First-principles data

crystal & system & method & remark & O 1s XPS binding energy shift (initial-state approximation) referenced to the mean of all O sites in the defect-free film [eV] & initial-state O 1s core-level binding energy shift relative to the same atom in the defect-free structure [eV] \\
\hline
amorphous InGaZnO4 (cooled at 270 K/ps) & O atom (bonded to 1 In, 1 Ga and 1 Zn; 3.34 Å from the defect) at interstitial H (charge +1; as a hydroxyl; nearest metals In at 2.4 Å, In at 2.6 Å, Zn at 2.8 Å, Zn at 2.8 Å and Ga at 2.8 Å) & r2SCAN & not checked against measurements; a learned potential made the glass; without the cell's charged background, about 0.2 eV higher per unit of positive charge; with the core hole its sign may differ & -0.21 & 0.27 \\